With r2SCAN with HSE06 band edges, we obtain for a vacancy on the selenium sublattice (V_Se) in Mg2Zn3SeS4 (I-4m2) (remark: further charges may be stable) a zero-phonon line (ZPL) for electron capture at q = +2 of 1.77 eV, a reorganization energy for electron capture by the q = +2 defect of 1.20 eV, an average phonon energy for electron capture in charge state +2 of 17 meV, a lower limit of the Huang-Rhys parameter for electron capture at q = +2 of 68.7 and a classical NMP barrier (e⁻ capture, initial charge state +2) of 0.07 eV.